Simulation summary

| compound | case | theory | remark | result |
|---|---|---|---|---|
| gas-phase oxidative addition IrCp + H2O → IrHCp(OH) | - | ωB97M-V//ωB97X-D3(BJ) | this method missed its lab check on activation energies; strong spin-orbit coupling is left out | 298 K activation enthalpy for the singlet channel measured from the separated-reactant asymptote -51.1 kJ/mol |
| gas-phase formation of W(OH)2Cl3 and HCl from W(OH)Cl4 and H2O by protonolysis | - | PBE0-D3(BJ)//ωB97X-D3(BJ) | the same calculation in ωB97M-V missed its lab check on activation energies; the saddle lies below the separated products; strong spin-orbit coupling is left out | ΔH‡ (298 K, doublet path, vs. separated reactants) -2.7 kJ/mol |
| gas-phase protolysis Ru(Me-amd)2(CO)2 + CH3CH(CH3)OH → Ru(CH3CH(CH3)O)(Me-amd)(CO)2 + HMe-amd | HMe-amd: N,N'-dimethylacetamidine, Me-amd: N,N'-dimethylacetamidinate | PBE0-D3(BJ)//ωB97X-D3(BJ) | the same calculation in ωB97M-V missed its lab check on activation energies; the saddle lies below the separated products | 298 K activation enthalpy for the singlet channel measured from the separated-reactant asymptote 26.0 kJ/mol |
| the gas-phase protolysis TiCpCl2F + HF → TiCpClF2 + HCl | - | ωB97M-V//ωB97X-D3(BJ) | this method missed its lab check on activation energies | 298 K activation enthalpy for the singlet channel measured from the separated-reactant asymptote 23.8 kJ/mol |
| gas-phase abstraction Mo(PhMe)2 + H → Mo(cyclo[C(CH2)CHCHCHCHCH])(PhMe) + H2 | - | ωB97M-V//ωB97X-D3(BJ) | this method missed its lab check on activation energies | ΔH‡ (298 K, doublet path, vs. separated reactants) 32.1 kJ/mol |
| gas-phase formation of WO2BrCl and HCl from WO2Cl2 and HBr by protonolysis | - | CCSD(T)//ωB97X-D3(BJ) | the same calculation in ωB97M-V missed its lab check on activation energies; its basis overbinds saddles with such heavy atoms, so the barrier is probably too low | 298 K activation enthalpy for the singlet channel measured from the separated-reactant asymptote 47.1 kJ/mol |
| the gas-phase protolysis WCl6 + CH3C(O)OH → W(CH3C(O)O)Cl5 + HCl | - | PW6B95-D3(BJ)//ωB97X-D3(BJ) | the same calculation in ωB97M-V missed its lab check on activation energies; part of the path wasn't followed, so the barrier may be higher | 298 K activation enthalpy for the singlet channel measured from the separated-reactant asymptote 78.1 kJ/mol |
| the gas-phase ligand exchange Ir(acac)3 + AlH3 → IrH(acac)2 + AlH2(acac) | acac: acetylacetonate | r²SCAN-D4//ωB97X-D3(BJ) | not checked against measurements; part of the path wasn't followed, so the barrier may be higher; a far lower saddle may exist | 298 K activation enthalpy for the singlet channel measured from the separated-reactant asymptote -53.3 kJ/mol |
| the gas-phase oxidative addition Rh(EtCp) + HF → RhH(EtCp)F | - | ωB97M-V//ωB97X-D3(BJ) | this method missed its lab check on activation energies | enthalpy barrier at 298 K with respect to the free reactants on the triplet potential energy surface 46.1 kJ/mol |
| gas-phase protolysis Pt(MeCp)(CH3)(NH2)2 + NH3 → Pt(MeCp)(NH2)3 + CH4 | - | r²SCAN-D4//ωB97X-D3(BJ) | the same calculation in ωB97M-V missed its lab check on activation energies | 298 K activation enthalpy for the singlet channel measured from the separated-reactant asymptote 166.4 kJ/mol |
| gas-phase formation of In(CH3)2(OOH) and CH4 from In(CH3)3 and H2O2 by protonolysis | - | PBE0-D3(BJ)//ωB97X-D3(BJ) | the same calculation in ωB97M-V missed its lab check on activation energies | 298 K activation enthalpy for the singlet channel measured from the separated-reactant asymptote 21.2 kJ/mol |
| the gas-phase oxidative addition Mo(CH2CHCHCH2)2 + HI → MoH(CH2CHCHCH2)2I | - | ωB97M-V//ωB97X-D3(BJ) | this method missed its lab check on activation energies | enthalpy barrier at 298 K with respect to the free reactants on the triplet potential energy surface -11.7 kJ/mol |
| exchange reaction NbBr5(g) + SiH2I2(g) → NbBr4I(g) + SiH2BrI(g) | - | ωB97M-V//ωB97X-D3(BJ) | not checked against measurements | 298 K activation enthalpy for the singlet channel measured from the separated-reactant asymptote 64.7 kJ/mol |
| gas-phase reaction between AlH(CH3)2 and atomic O yielding AlH(CH2)(CH3) and OH by abstraction | - | CCSD(T)//ωB97X-D3(BJ) | the same calculation in ωB97M-V missed its lab check on activation energies; the saddle lies below the separated products | enthalpy barrier at 298 K with respect to the free reactants on the triplet potential energy surface -100.3 kJ/mol |
| gas-phase formation of Ta(CH3O)3(NH2)2 and CH3OH from Ta(CH3O)4(NH2) and NH3 by protonolysis | - | r²SCAN-D4//ωB97X-D3(BJ) | the same calculation in ωB97M-V missed its lab check on activation energies; the saddle lies below the separated products | 298 K activation enthalpy for the singlet channel measured from the separated-reactant asymptote 8.3 kJ/mol |
| ligand exchange between Ga(C2H5)3 and SiH3N(CH3)2 to give Ga(N(CH3)2)(C2H5)2 and SiH3CH2CH3 in the gas phase | - | PBE0-D3(BJ)//ωB97X-D3(BJ) | not checked against measurements | 298 K activation enthalpy for the singlet channel measured from the separated-reactant asymptote 44.1 kJ/mol |
| gas-phase addition MoO2(acac)2 + SiH2Cl2 → MoO(SiH2ClO)(acac)2Cl | acac: acetylacetonate | PBE0-D3(BJ)//ωB97X-D3(BJ) | not checked against measurements; part of the path wasn't followed, so the barrier may be higher | 298 K activation enthalpy for the singlet channel measured from the separated-reactant asymptote 46.2 kJ/mol |
| gas-phase reaction MoO2(acac)2 + cyclo[NHSiH2NHSiH2] → MoO2(cyclo[NSiH2NHSiH2])(acac) + Hacac | second reactant: a molecular model of a silazane ring of two Si; surface modeled: silicon nitride; Hacac: acetylacetone (enol), acac: acetylacetonate | r²SCAN-D4//ωB97X-D3(BJ) (ωB97X-V for some structures) | not checked against measurements; the saddle lies below the separated products; a structure keeps a stray imaginary mode | 298 K activation enthalpy for the singlet channel measured from the separated-reactant asymptote -0.2 kJ/mol |
| gas-phase protolysis TaH(NH2)2Cp2 + NH3 → Ta(NH2)3Cp2 + H2 | - | r²SCAN-D4//ωB97X-D3(BJ) | the same calculation in ωB97M-V missed its lab check on activation energies | 298 K activation enthalpy for the singlet channel measured from the separated-reactant asymptote 71.2 kJ/mol |
| gas-phase formation of W(OH)4Cl and HCl from W(OH)3Cl2 and H2O by protonolysis | - | ωB97M-V//ωB97X-D3(BJ) | this method missed its lab check on activation energies; a structure keeps a stray imaginary mode; strong spin-orbit coupling is left out | ΔH‡ (298 K, doublet path, vs. separated reactants) 10.2 kJ/mol |
| exchange reaction VOCl3(g) + SiH2Cl2(g) → VH(O)Cl2(g) + SiHCl3(g) | - | CCSD(T)//ωB97X-D3(BJ) | not checked against measurements; its basis overbinds saddles with such heavy atoms, so the barrier is probably too low | 298 K activation enthalpy for the singlet channel measured from the separated-reactant asymptote 97.1 kJ/mol |
| gas-phase oxidative addition Ru(cod)(CO)2 + SiH2Cl2 → Ru(SiH2Cl)(cod)Cl(CO)2 | cod: 1,5-cyclooctadiene | PW6B95-D3(BJ)//ωB97X-D3(BJ) | the same calculation in ωB97M-V missed its lab check on activation energies | 298 K activation enthalpy for the singlet channel measured from the separated-reactant asymptote -14.0 kJ/mol |
| the gas-phase abstraction Mo((CH3)3CN)2Cl2 + OH → Mo(CH3C(CH2)(CH3)N)((CH3)3CN)Cl2 + H2O | - | PW6B95-D3(BJ)//ωB97X-D3(BJ) | the same calculation in ωB97M-V missed its lab check on activation energies | ΔH‡ (298 K, doublet path, vs. separated reactants) -18.2 kJ/mol |
| gas-phase abstraction Co(tmeda)Cl2 + OH → Co(CH3N(CH3)CH2CHN(CH3)CH3)Cl2 + H2O | tmeda: tetramethylethylenediamine | PW6B95-D3(BJ)//ωB97X-D3(BJ) | the same calculation in ωB97M-V missed its lab check on activation energies; spin-contaminated; part of the path wasn't followed, so the barrier may be higher; a far lower saddle may exist | enthalpy barrier at 298 K with respect to the free reactants on the triplet potential energy surface -5.8 kJ/mol |
| the gas-phase protolysis MoCp2Cl2 + HCOOH → Mo(HCOO)CpCl2 + CpH | - | PW6B95-D3(BJ)//ωB97X-D3(BJ) | the same calculation in ωB97M-V missed its lab check on activation energies | enthalpy barrier at 298 K with respect to the free reactants on the triplet potential energy surface 129.1 kJ/mol |
| exchange reaction NbH2Cl3(g) + SiH4(g) → NbH3Cl2(g) + SiH3Cl(g) | - | PW6B95-D3(BJ)//ωB97X-D3(BJ) | not checked against measurements; a lower saddle may exist | 298 K activation enthalpy for the singlet channel measured from the separated-reactant asymptote 67.7 kJ/mol |
| exchange reaction Rh(CH2CHCH2)3(g) + Zn(C2H5)2(g) → Rh(CH2CHCH2)2(C2H5)(g) + Zn(CH2CHCH2)(C2H5)(g) | - | PW6B95-D3(BJ)//ωB97X-D3(BJ) | not checked against measurements; the saddle lies below the separated products; part of the path wasn't followed, so the barrier may be higher; a lower saddle may exist | 298 K activation enthalpy for the singlet channel measured from the separated-reactant asymptote 25.3 kJ/mol |
| the gas-phase protolysis TaHF4 + H2 → TaH2F3 + HF | - | r²SCAN-D4//ωB97X-D3(BJ) | the same calculation in ωB97M-V missed its lab check on activation energies; the saddle lies below the separated products | 298 K activation enthalpy for the singlet channel measured from the separated-reactant asymptote 153.8 kJ/mol |
| protolysis of Ta(N(CH3)2)5 by CH3OH in the gas phase, giving Ta(N(CH3)2)4(CH3O) and HN(CH3)2 | - | r²SCAN-D4//ωB97X-D3(BJ) | the same calculation in ωB97M-V missed its lab check on activation energies | 298 K activation enthalpy for the singlet channel measured from the separated-reactant asymptote -26.6 kJ/mol |
| exchange reaction NbH2F3(g) + SiH4(g) → NbH3F2(g) + SiH3F(g) | - | r²SCAN-D4//ωB97X-D3(BJ) | not checked against measurements | 298 K activation enthalpy for the singlet channel measured from the separated-reactant asymptote 41.1 kJ/mol |
| gas-phase formation of MoO(PH2)Cl3 and HCl from MoOCl4 and PH3 by protonolysis | - | r²SCAN-D4//ωB97X-D3(BJ) | the same calculation in ωB97M-V missed its lab check on activation energies | 298 K activation enthalpy for the singlet channel measured from the separated-reactant asymptote 53.8 kJ/mol |
| gas-phase addition of HBr to MoO2Cl2 to form MoO(OH)BrCl2 | - | PBE0-D3(BJ)//ωB97X-D3(BJ) | not checked against measurements | 298 K activation enthalpy for the singlet channel measured from the separated-reactant asymptote 44.8 kJ/mol |